Computed values

Crystal & Symmetry & Method & Electron effective mass [m_0] \\
\hline
ordered Ba$_{0.25}$Sr$_{0.75}$Te & Pm-3m & r2SCAN+rVV10 & 0.37 \\
Al$_{2}$Te$_{2}$Se & Imm2 & r2SCAN+rVV10 & 0.43 \\
Li$_{2}$MnVF$_{6}$ & R3 & r2SCAN+U & 0.62 \\
CsRb$_{3}$K$_{2}$F$_{6}$ & C2/m & DFT (r2SCAN) & 0.49 \\
Cs$_{2}$HI & R-3m & r2SCAN+rVV10 & 0.55 \\
MgSO$_{4}$ & Pmn2$_{1}$ & DFT (r2SCAN) & 0.50 \\
Sc$_{3}$SeBr$_{4}$Cl$_{3}$ & P3m1 & r2SCAN+rVV10 & 2.00 \\
FrV$_{2}$SbO$_{8}$ & P-3 & DFT (r2SCAN) & 3.60 \\
RaSrCl$_{4}$ & P4/mmm & r2SCAN+rVV10 & 0.49 \\
Rb2UTe3 & C2/m & r2SCAN+rVV10 & 7.50 \\
CaBi$_{2}$TiO$_{6}$ & R3 & DFT (r2SCAN) & 2.40 \\
BiCrTeO$_{6}$ & P-31c & r2SCAN+U & 0.87 \\
SrPuCl$_{4}$ & C2/c & r2SCAN+rVV10 & 2.30 \\
C$_{13}$H$_{10}$N$_{2}$O & P2$_{1}$ & r2SCAN+rVV10 & 3.80 \\
ScTiTaO6 & P42nm & DFT (r2SCAN) & 2.40 \\
Cs$_{4}$AgIBr$_{2}$ & P2/m & r2SCAN+rVV10 & 0.73 \\
SrCoRuO6 & P312 & r2SCAN+U & 2.40 \\
Hg$_{2}$Mn$_{3}$O$_{8}$ & C2/m & r2SCAN+U & 1.50 \\
Sr$_{2}$SnS$_{4}$ & Cmmm & r2SCAN+rVV10 & 0.33 \\
ZnAl$_{2}$Se$_{3}$S & P1 & DFT (r2SCAN) & 0.26 \\
Li4PtCrO6 & C2 & DFT (r2SCAN) & 4.80 \\
In$_{2}$Nb$_{6}$VCl$_{18}$ & R-3 & r2SCAN+U & 15.00 \\
LiCuF$_{4}$ & C2/m & DFT (r2SCAN) & 1.60 \\
BiSbO$_{3}$ & Pnnm & r2SCAN+rVV10 & 0.68 \\
TlAl$_{3}$(BO$_{3}$)$_{4}$ & R32 & DFT (r2SCAN) & 0.55 \\
GeAsP & P1 & r2SCAN+rVV10 & 0.24 \\
CaRhIrO$_{6}$ & P-31c & DFT (r2SCAN) & 5.60 \\
BiMn(BO$_{3}$)$_{2}$ & P-1 & r2SCAN+U & 2.10 \\
Cs$_{4}$CaSn$_{3}$Br$_{12}$ & Im-3m & r2SCAN+rVV10 & 0.29 \\
RbDyMgTe$_{3}$ & Cmcm & r2SCAN+rVV10 & 0.49 \\
CaCuNpSe$_{3}$ & Cmcm & DFT (r2SCAN) & 0.66 \\
Li3Tl3MgCl8 & R-3m & r2SCAN+rVV10 & 0.44 \\